Calculated properties

BEEF-vdW run on Ag4Al3 in Immm, +2% biaxial strain in the (001) plane finished: density of states within about 0.2 eV of the Fermi energy = 0.299 states/eV per atom, E_strained − E_unstrained = 5.817 meV/atom, direction-averaged in-plane stress σip (positive for tension) = 2.608 GPa
PBEsol run on TiNbNi2Zn2 in P-3m1, at 5 GPa finished: density of states within about 0.2 eV of the Fermi energy = 0.409 states/eV per atom
HISS run on tetragonal Ga2CuIr2FeTi2 in P-4m2 finished: density of states within about 0.2 eV of the Fermi energy = 0.271 states/eV per atom
HSE06+D3(BJ) run on SiSTe in R-3m finished: density of states within about 0.2 eV of the Fermi energy = 0.252 states/eV per atom, G_Hill = 14.22 GPa, Young's modulus E in the Hill approximation = 38.59 GPa, single-crystal elastic constant C11 = 104.4 GPa, single-crystal elastic constant C12 = 87.41 GPa, single-crystal elastic constant C13 = 12.86 GPa
PBEsol run on InAuO2 in P63/mmc finished: density of states within about 0.2 eV of the Fermi energy = 0.171 states/eV per atom
r2SCAN run on Zr4SiC2P in P-6m2 finished: density of states within about 0.2 eV of the Fermi energy = 0.315 states/eV per atom
PBEsol run on cubic Hf3Sb in Pm-3n, lattice parameters set to Ti3Sb values finished: density of states within about 0.2 eV of the Fermi energy = 1.008 states/eV per atom
BEEF-vdW run on InGa2AsSb2 in P3m1 finished: density of states within about 0.2 eV of the Fermi energy = 0.093 states/eV per atom
HSE06 run on orthorhombic Co4Ir3Ni in C222 (remark: doubtful: the cell isn't fully relaxed) finished: density of states within about 0.2 eV of the Fermi energy = 0.370 states/eV per atom, near-EF spin polarization = -28.94 %, highest spin moment of any atom = 2.300 μB
HSE06 run on ScAu5 in P4/mmm, on the lattice of YAu5 finished: density of states within about 0.2 eV of the Fermi energy = 0.359 states/eV per atom
mBEEF run on LaIr2Zn2B in P4/mmm finished: density of states within about 0.2 eV of the Fermi energy = 0.204 states/eV per atom
revTPSS run on trigonal Ir2Si3 in P-3m1 finished: density of states within about 0.2 eV of the Fermi energy = 0.222 states/eV per atom